r2SCAN predicts that SrCo3Si7 (space group R-3c) has a mean Bader basin volume (Sr) of 14.4 Å³, a mean Bader basin volume (Co) of 13.1 Å³ and a mean Bader basin volume (Si) of 13.9 Å³. r2SCAN predicts that orthorhombic intermetallic LaNiRh (space group #74) has a mean Bader basin volume (La) of 19.3 Å³, a mean Bader basin volume (Ni) of 14.2 Å³ and a mean Bader basin volume (Rh) of 18.6 Å³. r²SCAN+rVV10 gives C14H12N4PbS2 (space group Pc) a mean Bader basin volume (Pb) of 25.3 Å³, a mean Bader basin volume (C) of 10.5 Å³, a mean Bader basin volume (N) of 17.1 Å³, a mean Bader basin volume (H) of 6.6 Å³ and a mean Bader basin volume (S) of 31.1 Å³. r2SCAN gives hexagonal TaLiSeS (space group #186) a mean Bader basin volume (Li) of 3.5 Å³, a mean Bader basin volume (Ta) of 14.2 Å³, a mean Bader basin volume (Se) of 25.9 Å³ and a mean Bader basin volume (S) of 23.7 Å³. r2SCAN predicts that Cu3NiSe4 (space group P-43m) has a mean Bader basin volume (Cu) of 14.2 Å³, a mean Bader basin volume (Ni) of 13.4 Å³ and a mean Bader basin volume (Se) of 25.8 Å³. r2SCAN gives tetragonal Au5ZnSb (gold zinc antimonide) (space group #123) a mean Bader basin volume (Au) of 20.1 Å³, a mean Bader basin volume (Zn) of 11.5 Å³ and a mean Bader basin volume (Sb) of 23.0 Å³. r²SCAN+U predicts that K3Zn2MnF9 (space group P4/mmm) has a mean Bader basin volume (K) of 18.1 Å³, a mean Bader basin volume (Zn) of 8.4 Å³, a mean Bader basin volume (Mn) of 9.3 Å³ and a mean Bader basin volume (F) of 14.0 Å³. r²SCAN+rVV10 gives monoclinic C2H5O3Re (space group #14) a mean Bader basin volume (Re) of 12.4 Å³, a mean Bader basin volume (H) of 6.2 Å³, a mean Bader basin volume (C) of 10.4 Å³ and a mean Bader basin volume (O) of 16.9 Å³. r²SCAN+rVV10 gives monoclinic Na2LaNdSe4 (sodium lanthanum neodymium selenide) (space group #10) a mean Bader basin volume (Na) of 9.8 Å³, a mean Bader basin volume (La) of 21.8 Å³, a mean Bader basin volume (Nd) of 20.0 Å³ and a mean Bader basin volume (Se) of 39.6 Å³. r2SCAN gives hexagonal intermetallic Y3Pd3Al2 (space group #193) a mean Bader basin volume (Y) of 17.8 Å³, a mean Bader basin volume (Pd) of 27.0 Å³ and a mean Bader basin volume (Al) of 13.9 Å³. r2SCAN gives La3Ni4Ga4 (space group I-43m) a mean Bader basin volume (La) of 22.9 Å³, a mean Bader basin volume (Ni) of 15.1 Å³ and a mean Bader basin volume (Ga) of 19.8 Å³. r2SCAN predicts that hexagonal intermetallic KTl (space group #194) has a mean Bader basin volume (K) of 26.9 Å³ and a mean Bader basin volume (Tl) of 51.3 Å³.